Calculated properties

| crystal | space group | case | theory | DOS within ~0.2 eV of E$_F$ [states/eV per atom] |
|---|---|---|---|---|
| SbGaSeTe$_2$ | R3m | P = 1 GPa | r²SCAN+rVV10 | 0.122 |